Calculated properties

Q: What does DFT-PBEsol give for Sn₄BN₃ (Pm-3m) (remark: without LO-TO splitting)?
A: The top zone-centre optical mode is 515 cm^-1.

Q: What does DFT-r2SCAN give for ordered In₀.₅Al₀.₂₅Ga₀.₂₅Te (P1) (remark: without LO-TO splitting)?
A: The top zone-centre optical mode is 318 cm^-1.